Simulation summary

## dissociation of Al(CH3)2Cl* into Al(CH3)Cl* and CH3* on the Al/Ni-terminated NiAl(110) surface precovered with 22.4 Ni atoms per nm², 0.94 nm² cell
r²SCAN+rVV10//rev-vdW-DF2 results
remark: the same calculation in rev-vdW-DF2 missed its lab check on clean surfaces' barriers; the surface itself rearranges; may include the slab's own magnetism
apparent activation energy relative to the gas-phase reactant: -2.58 eV
TS energy shift, covered minus clean surface, gas-referenced: -1.56 eV